r2SCAN+rVV10 run on polar orthorhombic (Pca21) ZrO2 with Al on 3.12% of the cation sites and H on 1.56% of the anion sites, stress-free, one quasi-random Zr31AlO63H cell finished: theoretical density = 5.956 g/cm³, effective frequency of the polar lattice vibrations = 309 cm⁻¹
LAK on r2SCAN geometries run on non-crystalline InGaZnO₄ formed by cooling at 3 kelvin per picosecond, Zn atom (neighbours O at 1.96, 2.02 and 2.03 Å; H at 1.61 Å; nearest metal Zn at 2.65 Å; 1.61 Å from the defect) at an O vacancy with one H 2.1 Å away (charge -1; as H on metal; the missing O was bonded to 2 In, 1 Ga and 1 Zn; the metals nearest to the vacant site are In at 1.3 Å, In at 2.1 Å, Ga at 2.3 Å, Zn at 2.7 Å and Ga at 3.4 Å) (remark: such values missed their lab check; a learned potential made the glass; metals trap two of the electrons, and in HSE06 such forms are almost never as stable as charge +1) finished: ⁶⁷Zn quadrupole coupling constant (C_Q) = -14.7 MHz, asymmetry parameter η of the electric field gradient tensor = 0.24
RPBE on r2SCAN geometries run on RhSi (#62), vacancy-mediated migration of gallium, Si sublattice, paired with V_Si, lattice parameters b < a < c (remark: the same calculation in r2SCAN missed its lab check) finished: E_a for diffusion at constant c_v = 0.76 eV
r2SCAN+rVV10 run on fluorinated β-Ga₂O₃(010) with 11.6 F/nm², top Ga atom (originally bonded to 3 F and 2 O) carrying 3 CF3COO (the surface has 3 F fewer), 1.37 nm² supercell (remark: a state may be metastable; the surface is metastable, as it has a lower form) finished: q_Bader(Ga) = 2.10 e, total Bader charge on the ligands = -2.02 e, outward shift of the Ga atom = 0.20 Å, shortest bond distance from the Ga atom to the surface = 1.86 Å, number of surface bonds retained by the Ga atom = 3
B3LYP-D4/C-PCM run on second transition state in the aqueous oxidation of the Cd-S bond of Cd(OH)(H₂O)₂-SH (a cluster model of CdS) by H₂O₂, 3 further explicit waters, etchant at 1 mol/L, multistep oxidation; at this point: S-O forms, Cd-S breaks, O-O breaks and H transfer finished: Cd(central)–S(leaving) bond length = 2.598 Å, magnitude of the unstable-mode frequency = 444 cm⁻¹
TASK on r2SCAN geometries run on Na-doped ZnTe (F-43m, 5.6×10²⁰ cm⁻³, 3.12% of Zn sites substituted), ordered doping with neutral centers, lattice parameters constrained to undoped r2SCAN+rVV10 values, excluding spin-orbit coupling (remark: not checked against measurements) finished: ratio of free-hole concentration to dopant concentration = 1
r2SCAN molecular dynamics run on clean Al(100) surface after addition of 6.3 O/nm², recoil ejection of O from the surface, one trajectory with 11.14 eV imparted along the outward normal to the topmost atom, O, held to the surface by 3 O-Al bonds, 1.27 nm² surface cell at 0 K finished: E_⊥(O) at t = 53.33 fs = 1.46 eV, E_⊥(O) at t = 66.39 fs = 1.29 eV
HSE06 on r2SCAN geometries run on amorphous 1:4:1 indium-gallium-zinc oxide, O atom (bonded to 2 In, 1 Ga and 1 Zn; 2.68 Å from the defect) at an O vacancy (charge 0; the missing O was bonded to 1 In and 2 Ga; nearest metals In at 1.2 Å, Ga at 1.6 Å, Ga at 3.2 Å, Ga at 3.3 Å and Ga at 3.4 Å) (remark: such values missed their lab check; a learned potential made the glass; includes a lasting rearrangement of the glass) finished: ¹⁷O quadrupole coupling C_Q (eQV_zz/h) = -2.97 MHz